Calculated properties

* 3C-silicon carbide, substitutional Be impurity at the C site, charge q = 0, 2S = 2, n_def = 1×10²⁰ cm⁻³, T = 300 K, BTE-RTA: PBEsol (partly with r2SCAN force constants) + T-matrix and Boltzmann transport (remark: the same calculation in r2SCAN missed its lab check; leaves out scattering by the defect's spin or reorientation; may not be converged in the phonon mesh; from a small supercell, whose images affect the defect strongly) frequency below which phonons carry 50% of the heat 1.9 THz, mean free path below which phonons carry 50% of the heat 1200 nm
* wurtzite aluminum nitride in P6₃mc, O at an interstitial site, q = +1, S = 1/2, n_def = 1 × 10²⁰ cm⁻³, T = 300 K, RTA solution, no scattering by free electrons or holes: PBEsol (partly with r2SCAN force constants) + T-matrix and Boltzmann transport (remark: the same calculation in r2SCAN missed its lab check on dopants that give free carriers; the defect's scattering is probably a little low; leaves out scattering by the defect's spin or reorientation) frequency below which phonons carry 50% of the heat 3.3 THz, mean free path below which phonons carry 50% of the heat 480 nm
* rhombohedral indium gallium zinc oxide in R3m, substitutional Zr impurity at the In site, ordered structure, +1 charge state, defect concentration 1×10²⁰ cm⁻³, 300 K, RTA, electron-phonon scattering neglected: HSE06 (partly with r2SCAN force constants) + T-matrix and Boltzmann transport (remark: the same calculation in r2SCAN missed its lab check on dopants that give free carriers; the defect's scattering is probably a little low; the change in the bonds probably reaches beyond the atoms calculated; the real, disordered material conducts heat much less well) frequency below which phonons carry 50% of the heat 1.8 THz, mean free path below which phonons carry 50% of the heat 180 nm
* cubic carbon in Fd3̄m, substitutional Ce, charge state +2, free-carrier scattering neglected, defect concentration 1 × 10²⁰ cm⁻³, T = 300 K, RTA: r2SCAN + T-matrix and Boltzmann transport (remark: this method missed its lab check on dopants that give free carriers) frequency below which phonons carry 50% of the heat 12 THz, mean free path below which phonons carry 50% of the heat 100 nm
* wurtzite gallium nitride in P6₃mc, substitutional Rh impurity at the Ga site, charge state +2, free-carrier scattering neglected, defect concentration 1 × 10²⁰ cm⁻³, T = 300 K, RTA: HSE06 (partly with r2SCAN force constants) + T-matrix and Boltzmann transport (remark: the same calculation in r2SCAN missed its lab check on dopants that give free carriers; the defect's scattering is probably a little low; from a small supercell, whose images affect the defect strongly) frequency below which phonons carry 50% of the heat 2.1 THz, mean free path below which phonons carry 50% of the heat 1100 nm
* β-gallium(III) oxide, relaxation time approximation (RTA), T = 300 K: HSE06 (partly with r2SCAN force constants) + Boltzmann transport (3- and 4-phonon and isotope scattering) frequency below which phonons carry 10% of the heat 0.74 THz, frequency below which phonons carry 50% of the heat 2.3 THz, frequency below which phonons carry 90% of the heat 6.6 THz
* zinc-blende InP in F-43m, Ge on In's site, charge +1, no free-carrier scattering, 1e20 defects/cm³, 300 K, relaxation-time approximation: HSE06 (partly with r2SCAN force constants) + T-matrix and Boltzmann transport (remark: the same calculation in r2SCAN missed its lab check on dopants that give free carriers; the defect's scattering is probably a little low) frequency below which phonons carry 50% of the heat 1.4 THz, mean free path below which phonons carry 50% of the heat 730 nm